{"formula": "mercury zinc telluride (Hg2ZnTe3)", "sg": "Cc", "case": "300 K", "xc": "r2SCAN+rVV10", "lattice thermal conductivity within one 100 nm grain (a) [W/(m K)]": 0.43, "lattice thermal conductivity within one 100 nm grain (b) [W/(m K)]": 0.37, "lattice thermal conductivity within one 100 nm grain (c) [W/(m K)]": 0.48}